GaAlInP2As [Cm] / PBE+D3(BJ) (remark: doubtful: it includes the strain energy of another functional's geometry) / energy of mixing from GaAl2P2As and GaIn2P2As in the Cm structure: 12.48 meV/atom